First-principles data

According to HSE, the V_O–Nb_Hf complex in monoclinic HfO2 (charge +2, spin 1/2, on the O site with 3 Hf at a mean 2.08 Å, about C1 symmetry, nucleus: O with 1 Nb at 2.02 Å and 3 Hf at 2.17 to 2.30 Å, 2.02 Å from the atom with the most spin) has a ¹⁷O hyperfine coupling (Axx + Ayy + Azz)/3 of -8.41 MHz, a ¹⁷O anisotropic hfi parameter (A∥ − a)/2 of -3.52 MHz, a ¹⁷O quadrupolar coupling constant CQ of 1.51 MHz, an EFG asymmetry (Vxx − Vyy)/Vzz of 0.88, a net unpaired spin inside the atomic Voronoi polyhedron of 0.024 electrons and a Ns↑ − Ns↓ in the atom's PAW sphere of 0.001 electrons.

According to r2SCAN on HSE06 geometries, the La_Al–Ga_Al complex in α-Al2O3 (charge +2, spin 1, about C1 symmetry, nucleus: O with 4 Al at 1.85 to 2.00 Å, 2.51 Å from the atom with the most spin) (remark: in a test radical the isotropic part was over 25% off the all-electron value) has a ¹⁷O hyperfine coupling (Axx + Ayy + Azz)/3 of -5.28 MHz and a ¹⁷O anisotropic hfi parameter (A∥ − a)/2 of -5.96 MHz.

At the PBEsol on HSE06 geometries level, the Mo_Zr defect in monoclinic ZrO2 (charge 0, spin 1, about C1 symmetry, nucleus: O with 1 Mo at 2.12 Å and 3 Zr at 2.16 to 2.26 Å, 2.12 Å from the atom with the most spin) shows a ¹⁷O hyperfine coupling (Axx + Ayy + Azz)/3 of 0.14 MHz, a ¹⁷O anisotropic hfi parameter (A∥ − a)/2 of -2.63 MHz, a ¹⁷O quadrupolar coupling constant CQ of -2.11 MHz and a net unpaired spin inside the atomic Voronoi polyhedron of 0.052 electrons.